{"formula": "BaBiBS4", "sg": "C2/m", "xc": "DFT (r2SCAN)", "mean high-frequency relative permittivity": 5.805, "mean long-wavelength refractive index": 2.409}
{"formula": "B₂AsN", "sg": "P4̄m2", "case": "(001)-plane biaxial strain: +1.5%", "xc": "rev-vdW-DF2", "remark": "doubtful: the gap is so narrow that the bands may be crossed or inverted", "computed minimum direct band gap [eV]": 0.055}